Calculated properties

Q: What does r2SCAN meta-GGA give for Rb2CdPbTe4 [P42/mcm]?
A: The energy relative to the I-42m order is 46.56 meV/atom.